A surface O atom (bonded to Si, and to Hf of the adsorbate; 0.3 Å below the adsorbate-free surface's top heavy atom) beside the adsorbed product of the step O-HfCl3* + H2O → O-HfCl2(OH)* + HCl (earlier: HfCl4 binds at O-H and loses Cl as HCl) on α-cristobalite SiO2(101) with 4.9 Q³ silanols/nm² (coverage 0.61 per nm²) was studied in r2SCAN on r2SCAN+rVV10 geometries (remark: the product may have lower forms), where its ground-state q_Bader(O) equals -1.43 e and its O Bader charge (core-hole state, incl. hole charge) equals -0.82 e.